Computed values

## Ti5RuFe4 (P4/mmm)
SevenNet-0 (machine-learned potential) results
lowest q = 0 optical phonon frequency ν_opt (minus sign if imaginary): 37.55 cm⁻¹